First-principles data

compound, symmetry, method, result
K3Fe2P3O12, C2/c, r2SCAN+U shifted to the HSE06 gap, direct absorption onset at α = 1 μm⁻¹ 3.83 eV; calculated optical absorption onset relative to Eg 0.01 eV; direct absorption onset at α = 10 μm⁻¹ 4.16 eV; α at 589 nm (direct transitions only) 0.00 per μm; photovoltaic efficiency limit of a 0.5 μm film from direct optical transitions 0.2 %
Al2HfSc, Cmmm, r2SCAN, ε2^inter(0.5 eV) 55; ε2^inter(0.75 eV) 36; ε2^inter(1 eV) 29; ε2^inter(1.25 eV) 24; ε2^inter(1.5 eV) 21; ε2^inter(2 eV) 18
Bi3In2Cs3, Cmcm, r2SCAN+rVV10, calculated electronic band gap 0.00 eV
Ba5B4O10F2, C2/c, r2SCAN, CBM effective mass 1.10 m0
Au3Y, Pm-3n, r2SCAN, ε2^inter(0.5 eV) 57; ε2^inter(0.75 eV) 71; ε2^inter(1 eV) 44; ε2^inter(1.25 eV) 23; ε2^inter(1.5 eV) 21; ε2^inter(2 eV) 22
CuThSb, P-6m2, r2SCAN, average volume per atom 23.4 Å3/atom
Mn2CaTl3Cl9, P-3m1, r2SCAN+U+rVV10 shifted to the HSE06 gap, refractive index in the long-wavelength limit 1.90; high-frequency dielectric constant ε∞ 3.62; refractive index n (λ = 589 nm) 1.95; static electronic birefringence 0.002; birefringence at 589 nm 0.002; Abbe value 30
ThLa2LiS5, Cmc21, r2SCAN, plasma frequency ωp 1.77 eV; rms electron group velocity at EF 3.72 ×10⁵ m/s; λ × ρ0 65.2 ×10⁻¹⁶ Ω m²; minimum plasma frequency 0.28 eV; maximum Drude plasma frequency 2.71 eV; ρλ along the most favorable axis 30.5 ×10⁻¹⁶ Ω m²